First-principles data

crystal	space group	method	magnetic moment per atom [μB/atom]
Pd14PtSe	Amm2	r2SCAN	0.26
MnInTiTe₃	No. 11	r²SCAN+rVV10	0.00